Calculated properties

[LDA (VWN)] Y2CSe (space group P63/mmc): calculated band gap = 0.00 eV
[DD-r2SCANH] tetragonal Cs2PoBrCl5 (space group I4mm, #107): calculated band gap = 5.15 eV
[AM05] hexagonal MoAs2 (space group P63/mmc, #194): formation energy = -0.16 eV/atom
[PET-OMat-S (machine-learned potential)] Nb2CoPd3 (space group C2): formation energy = -0.26 eV/atom
[PET-MAD-S 1.6 (machine-learned potential)] rhombohedral Zn2Cd2MgO5 (space group R3m, #160): lowest optical phonon at the zone centre (negative if imaginary) = 35.17 cm⁻¹, mean lattice thermal conductivity at 300 K = 14.17 W/(m K), lattice thermal conductivity across the c axis at 300 K = 18.17 W/(m K), mean lattice thermal conductivity at 300 K with a single isotope of each element = 15.03 W/(m K)
[PBEsol] Ni2CuGa (space group P4/mmm): formation energy = -0.30 eV/atom
[r2SCAN0+SOC] tetragonal ScBaSe2F (space group P4/mmm, #123), at the lattice parameters of BaScS2F: calculated smallest direct gap = 2.749 eV
[TPSS] SiS2 (space group Pna21), +1.5% biaxial strain in the (001) plane, other dimensions held: calculated smallest direct gap = 3.502 eV
[OFR2] tetragonal RhCr (space group P4/mmm, #123): volume = 12.4 Å³/atom
[OFR2] Pt5Mg (space group P4/mmm): density of states within about 0.2 eV of the Fermi level = 1.207 states/eV per atom
[HSE06] orthorhombic Pd4Ge (space group Cmmm, #65): lowest optical phonon at the zone centre (negative if imaginary) = 97.61 cm⁻¹
[EAM (force field)] monoclinic Al10AgCu (space group C2/m, #12): bulk modulus = 88 GPa
[LDA] GeSi2 (space group Imm2): calculated band gap = 0.45 eV
[HSE06] orthorhombic Sn3CSi2 (space group Imm2, #44): density of states within about 0.2 eV of the Fermi level = 0.223 states/eV per atom
[PBEsol] hexagonal AlTaZrC (space group P-6m2, #187): bulk modulus = 168 GPa
[PET-OMAD-S (machine-learned potential)] Sc3N2S (space group Immm): lowest optical phonon at the zone centre (negative if imaginary) = 141.4 cm⁻¹